r2SCAN run on SrMgTiPt2 in I-4m2, (100) facet, thickness t = 6.4 Å finished: average nearest-neighbor distance = 2.674 Å, distance between the top and bottom atomic planes of the slab = 4.417 Å, shortest interatomic contact = 2.472 Å
r2SCAN run on Y4Rh2Au in R-3m, (10-11) facet, thickness t = 8.2 Å finished: average nearest-neighbor distance = 2.768 Å, distance between the top and bottom atomic planes of the slab = 6.678 Å, shortest interatomic contact = 2.517 Å
r2SCAN run on La3Pt2NiZnSn2 in Amm2, (010) surface, 19.4 Å film finished: average nearest-neighbor distance = 2.829 Å, distance between the top and bottom atomic planes of the slab = 17.94 Å, shortest interatomic contact = 2.672 Å
r2SCAN run on FeCoNi in P4/mmm, (110) facet, thickness t = 6.9 Å finished: average nearest-neighbor distance = 2.434 Å, distance between the top and bottom atomic planes of the slab = 5.238 Å, shortest interatomic contact = 2.410 Å
r2SCAN run on Au6CuIn2 in P42/mnm, (110) facet, thickness t = 12.5 Å finished: average nearest-neighbor distance = 2.770 Å, distance between the top and bottom atomic planes of the slab = 11.08 Å, shortest interatomic contact = 2.657 Å
r2SCAN run on SrNiSi2 in R3m, (11-20) facet, thickness t = 7.8 Å finished: average nearest-neighbor distance = 2.493 Å, distance between the top and bottom atomic planes of the slab = 6.465 Å, shortest interatomic contact = 2.248 Å
r2SCAN run on VPt7 in I4/mmm, (100) facet, thickness t = 7.8 Å finished: average nearest-neighbor distance = 2.650 Å, distance between the top and bottom atomic planes of the slab = 5.810 Å, shortest interatomic contact = 2.551 Å
r2SCAN run on Rb2PtTe2 in Immm, (100) facet, thickness t = 8.0 Å finished: average nearest-neighbor distance = 2.975 Å, distance between the top and bottom atomic planes of the slab = 6.392 Å, shortest interatomic contact = 2.542 Å
r2SCAN run on Zr4TiZn in P4/mmm, (101) facet, thickness t = 6.0 Å finished: average nearest-neighbor distance = 2.941 Å, distance between the top and bottom atomic planes of the slab = 5.037 Å, shortest interatomic contact = 2.896 Å
r2SCAN run on Ag3Cu in P4/nmm, (100) facet, thickness t = 4.3 Å finished: average nearest-neighbor distance = 2.653 Å, distance between the top and bottom atomic planes of the slab = 2.966 Å, shortest interatomic contact = 2.403 Å
PBEsol run on PuSb in Fm-3m, (001) facet, thickness t = 9.2 Å finished: average nearest-neighbor distance = 3.044 Å, distance between the top and bottom atomic planes of the slab = 6.289 Å, shortest interatomic contact = 3.008 Å
HSE06 run on Na2AgCl3 in Immm, (100) facet, thickness t = 7.9 Å finished: average nearest-neighbor distance = 2.661 Å, distance between the top and bottom atomic planes of the slab = 6.130 Å, shortest interatomic contact = 2.609 Å
HSE06 run on In3P2As in C2, (100) facet, thickness t = 12.6 Å finished: average nearest-neighbor distance = 2.552 Å, distance between the top and bottom atomic planes of the slab = 11.15 Å, shortest interatomic contact = 2.515 Å
r2SCAN run on Au2Cu3 in R-3m, (0001) surface, 14.3 Å film finished: average nearest-neighbor distance = 2.517 Å, distance between the top and bottom atomic planes of the slab = 13.22 Å, shortest interatomic contact = 2.432 Å
r2SCAN run on Na2SrCoO4 in I-4, (100) facet, thickness t = 5.7 Å finished: average nearest-neighbor distance = 1.976 Å, distance between the top and bottom atomic planes of the slab = 4.615 Å, shortest interatomic contact = 1.698 Å
PBEsol run on DyIr2Si2 in I4/mmm, (100) facet, thickness t = 4.0 Å finished: average nearest-neighbor distance = 2.447 Å, distance between the top and bottom atomic planes of the slab = 2.336 Å, shortest interatomic contact = 2.321 Å